Computed values

PBEsol run on Sc2InS, (11-20) film, ~9 Å thick, indexed on the ordered crystal's axes, outermost S replaced by O finished: mean NN distance = 2.428 Å, z_max − z_min of the atomic positions = 6.766 Å, shortest interatomic distance between a substituted site and the remainder of the film = 2.072 Å
r2SCAN run on double perovskite Ba2YOsO6(110) surface, 11.8 Å thick film (remark: not the ground state) finished: mean NN distance = 2.139 Å, film thickness (nucleus to nucleus) = 11.27 Å, shortest nearest-neighbor distance = 1.848 Å
PBEsol run on ZrCuSi2 (P4/nmm), (100) surface, 7.4 Å film finished: mean NN distance = 2.452 Å, film thickness (nucleus to nucleus) = 5.697 Å, shortest nearest-neighbor distance = 2.264 Å
PBEsol run on RhAuIn4, (101) film, t_film ≈ 7 Å, surface ∥ parent {111}_cubic, outermost In → Tl finished: mean NN distance = 2.722 Å, z_max − z_min of the atomic positions = 6.109 Å, shortest interatomic distance between a substituted site and the remainder of the film = 2.774 Å
r2SCAN run on tetragonal Pd7AlGe2(100) surface (I4/mmm), 6.0 Å thick film finished: mean NN distance = 2.527 Å, film thickness (nucleus to nucleus) = 4.153 Å, shortest nearest-neighbor distance = 2.443 Å
r2SCAN run on hexagonal Zr6Ga2Al(10-10) surface (P-62m), 13.0 Å thick film finished: mean NN distance = 2.814 Å, film thickness (nucleus to nucleus) = 11.21 Å, shortest nearest-neighbor distance = 2.772 Å
r2SCAN run on hexagonal YbCd2(10-10) surface (P63/mmc), 15.4 Å thick film finished: mean NN distance = 3.060 Å, film thickness (nucleus to nucleus) = 14.15 Å, shortest nearest-neighbor distance = 2.880 Å
r2SCAN run on Pd8Ga2Ge (Immm), (010) surface, 10.5 Å film finished: mean NN distance = 2.518 Å, film thickness (nucleus to nucleus) = 10.89 Å, shortest nearest-neighbor distance = 2.424 Å
r2SCAN run on monoclinic Ca3PdNi(010) surface (P21/m), 4.2 Å thick film finished: mean NN distance = 2.702 Å, film thickness (nucleus to nucleus) = 3.025 Å, shortest nearest-neighbor distance = 2.201 Å
r2SCAN run on rhombohedral SrCaF2(10-10) surface (R-3m), 11.8 Å thick film finished: mean NN distance = 2.278 Å, film thickness (nucleus to nucleus) = 10.57 Å, shortest nearest-neighbor distance = 2.103 Å
r2SCAN run on tetragonal Sr2La4Sn3O2(101) surface (I4/mmm), 4.8 Å thick film finished: mean NN distance = 2.666 Å, film thickness (nucleus to nucleus) = 3.734 Å, shortest nearest-neighbor distance = 2.287 Å
PBEsol run on tetragonal EuFe2P2(101) surface (I4/mmm), 10.6 Å thick film finished: mean NN distance = 2.317 Å, film thickness (nucleus to nucleus) = 9.646 Å, shortest nearest-neighbor distance = 2.118 Å